Calculations on RuPdP (No. 216) with BLYP yield a formation energy per atom of -0.3 eV per atom.
Calculations on InGa2Sb2P (Cmc21) with LDA (remark: doubtful: it includes the strain energy of another functional's geometry) yield a formation energy per atom of -0.1 eV per atom.
Calculations on ordered Cd0.5Hg0.25Mg0.25S (No. 25) with PET-OMat-S (machine-learned potential) yield a formation energy per atom of -0.7 eV per atom.
Calculations on Ba3Sr3S2Se4 (No. 8) with HSE06 yield a formation energy per atom of -2.3 eV per atom.